{"formula": "SrCaU2O8", "sg": "R-3m", "xc": "r2SCAN", "formation energy from the elements [eV per atom]": -3.46}
{"formula": "N3Sc4Zn", "sg": "No. 194", "xc": "r2SCAN", "formation energy from the elements [eV per atom]": -1.67}
{"formula": "AlCu2InSe4", "sg": "No. 82", "xc": "r2SCAN", "formation energy from the elements [eV per atom]": -0.66}
{"formula": "Br4K2Zn", "sg": "No. 11", "xc": "r²SCAN+rVV10", "formation energy from the elements [eV per atom]": -1.60}
{"formula": "AsSb2Se2", "sg": "No. 12", "xc": "r²SCAN+D4", "formation energy from the elements [eV per atom]": -0.20}
{"formula": "HfO56V16Zr7", "sg": "No. 148", "xc": "r2SCAN", "formation energy from the elements [eV per atom]": -2.90}
{"formula": "As2Ba2PPt4", "sg": "No. 119", "xc": "r2SCAN", "formation energy from the elements [eV per atom]": -0.91}
{"formula": "AlAu2Zr", "sg": "No. 225", "xc": "r2SCAN", "formation energy from the elements [eV per atom]": -0.59}
{"formula": "F48Hf8NiZn7", "sg": "No. 148", "xc": "PBE0", "formation energy from the elements [eV per atom]": -3.43}
{"formula": "Co3Ga2La", "sg": "No. 191", "xc": "r2SCAN", "formation energy from the elements [eV per atom]": -0.25}
{"formula": "Mo3Na2O16Te3", "sg": "No. 5", "xc": "r²SCAN+rVV10", "formation energy from the elements [eV per atom]": -1.78}
{"formula": "BeP4Si2Zn", "sg": "No. 82", "xc": "r2SCAN", "formation energy from the elements [eV per atom]": -0.42}